Simulation summary

Calculations on a missing Ge atom close to the HfO2/Ge(001) heterointerface (Ge side of interface 1 (upper Ge(001) face adjoining HfO2), depth 3.2 Å, site with 4 Ge neighbors) with HSE06 (remark: one site in one model; includes a wider rearrangement of the stack; not converged with the cell's size; an unsure charge correction; this method missed its lab check) yield an effective correlation energy U for defect charge q = 0 of -0.60 eV.
Calculations on self-trapped holes (a peroxide at charge +2) in amorphous In-Ga-Zn oxide (In:Ga:Zn = 2:3:1) (localized within a few Å of an O site at the valence band maximum, originally coordinated by Ga, Zn and In at 1.86, 1.88 and 2.06 Å, respectively) with HISS (remark: a learned potential made the glass; not checked against measurements, and a related check on crystals missed; a single hole may be bound too weakly; one site in one model; a lower form of another sort isn't counted) yield an effective two-electron correlation energy (U_eff) of -0.91 eV.
Calculations on molecular O2 at an interstitial site in a-Ga-Zn-O (Ga:Zn atomic ratio 1:2) (next to a void, where at charge 0 it settles as molecular O2 in the triplet state, one O lacking metal bonds and the other forming a 2.49 Å bond to Zn) with HSE06 (relaxed in HSE06) (remark: a learned potential made the glass; not checked against measurements, and a related check on crystals missed; one site in one model) yield an effective two-electron correlation energy (U_eff) of 0.09 eV.
Calculations on interstitial Si near the interface of SiO2 on Si(001) (model 3) (5.4 Å into the Si from interface 1, bonded to 4 Si at charge +2, bonded to 4 Si at charge -1) with TASK (remark: one site in one model; the defect moves or rebonds away from this site; its depth differs with its charge; the same calculation in HSE06 missed its lab check) yield an effective correlation energy U for defect charge q = +1 of -0.11 eV and an effective correlation energy U for defect charge q = 0 of 0.82 eV.
Calculations on interstitial H near the a-ZrO2/a-Al2O3 interface (on the a-Al2O3 side, 1.4 Å from interface 2, bonds: 1 O at charge +1, 1 Zr at charge -1) with HISS (remark: one site in one model; includes a wider rearrangement of the stack; the H stays a proton, with its electrons on the stack's own atoms; its depth differs with its charge; the same calculation in HSE06 missed its lab check) yield an effective correlation energy U for defect charge q = 0 of -1.63 eV.
With HSE06, we obtain for a Si vacancy near the SiO2/4H-SiC(11-20) interface (0.7 Å deep in the 4H-SiC at interface 1, bonded to 3 C atoms and 1 O atoms) (remark: one site in one model; the defect moves or rebonds away from this site; includes a wider rearrangement of the stack; its rebonding leaves an atom further out short of a bond; this method missed its lab check) an effective correlation energy U for defect charge q = 0 of -0.27 eV, an effective correlation energy U for defect charge q = -1 of 0.51 eV and an effective correlation energy U for defect charge q = -2 of -0.27 eV.
With HISS, we obtain for V_O near the interface of orthorhombic HfO2 with its (100) face on amorphous SiO2 (o-HfO2, 0.3 Å from interface 1, 2×Hf + 1×Si coordination) (remark: one site in one model; the same calculation in HSE06 missed its lab check) an effective correlation energy U for defect charge q = -1 of 0.14 eV.
Calculations on Zn on Si's site near the interface of amorphous SiO2 on amorphous InGaZnO4 (5.3 Å into the amorphous SiO2 from interface 1, at a site bonded to 4 O) with r2SCAN (remark: one site in one model; involves a charge at which the stack's own anions bond to each other; the same calculation in HSE06 missed its lab check) yield an effective correlation energy U for defect charge q = -1 of 0.78 eV.
With HSE06 (relaxed in HSE06), we obtain for oxygen interstitial defect in amorphous In-Ga-Zn oxide of metal composition In:Ga:Zn = 4:1:1 (at a site where it rests at charge 0 as a peroxide ion, with O bonded to In at 2.32 Å, In at 2.35 Å, Zn at 2.49 Å, and O bonded to In at 2.24 Å, In at 2.27 Å, In at 2.62 Å) (remark: a learned potential made the glass; not checked against measurements, and a related check on crystals missed; one site in one model; includes a lasting rearrangement of the glass) an effective two-electron correlation energy (U_eff) of -1.07 eV.
With r2SCAN, we obtain for interstitial H near the a-La2O3/a-SiO2 interface (at a depth of 4.0 Å in amorphous La2O3 from interface 1, bonded to 1 La + 1 O for q = +1 and to 3 La for q = -1) (remark: one site in one model; includes a wider rearrangement of the stack; the H stays a proton, with its electrons on the stack's own atoms; a charge may be bound only by the small cell; the same calculation in HSE06 missed its lab check) an effective correlation energy U for defect charge q = 0 of -1.52 eV.
With r2SCAN, we obtain for an Al vacancy near the interface of pseudomorphic Al0.5Ga0.5N on GaN(0001) (1.6 Å into the Al0.5Ga0.5N from interface 1, the Ga face, (0001), of GaN against Al0.5Ga0.5N, at a site bonded to 4 N) (remark: one site in one model; a broken-symmetry spin state; the same calculation in HSE06 missed its lab check) an effective correlation energy U for defect charge q = 0 of 0.89 eV.
With HSE06, we obtain for oxygen interstitial defect in amorphous In-Ga-Zn oxide of metal composition In:Ga:Zn = 3:2:1 (where the defect of charge 0 is a peroxide species, first O coordinated to Ga at 1.88 Å and In at 2.26 Å, second to In at 2.10 and 2.24 Å) (remark: a learned potential made the glass; not checked against measurements, and a related check on crystals missed; a single hole may be bound too weakly; one site in one model) an effective two-electron correlation energy (U_eff) of -1.32 eV.
Calculations on Ga-on-As substitution close to the Al2O3/In0.5Ga0.5As(110) heterointerface (0.7 Å into the In0.5Ga0.5As from interface 1, the upper (110) face of In0.5Ga0.5As against Al2O3, at a site bonded to 1 Al + 2 Ga + 1 In) with HSE06 (remark: one site in one model; includes a wider rearrangement of the stack; this method missed its lab check) yield an effective correlation energy U for defect charge q = +1 of 0.08 eV.
With r2SCAN, we obtain for Sb on the Si site near the interface of SiO2 on Si3N4 (1.3 Å from interface 2 in a-SiO2, coordinated by 1 N and 3 O) (remark: one site in one model; the same calculation in HSE06 missed its lab check) an effective correlation energy U for defect charge q = 0 of 0.89 eV.
Calculations on interstitial O near the a-HfO2/a-Al2O3 interface (at a depth of 3.1 Å in amorphous HfO2 from interface 1, bonded to 2 Hf + 1 O for q = +2 and to 3 Hf for q = -2) with r2SCAN (remark: one site in one model; includes a wider rearrangement of the stack; the defect moves or rebonds away from this site; not converged with the cell's size; the same calculation in HSE06 missed its lab check) yield an effective correlation energy U for defect charge q = 0 of 1.10 eV and an effective correlation energy U for defect charge q = -1 of -0.29 eV.
With HSE06, we obtain for H_i in the interface region of HfO2 on Ga-terminated GaAs(001) (0.1 Å into the GaAs from interface 2, the lower cation-terminated (001) face of GaAs against HfO2, bonded to 1 O at charge +1, bonded to 1 Ga + 1 Hf at charge -1) (remark: one site in one model; the H stays a proton, with its electrons on the stack's own atoms; this method missed its lab check) an effective correlation energy U for defect charge q = 0 of -0.28 eV.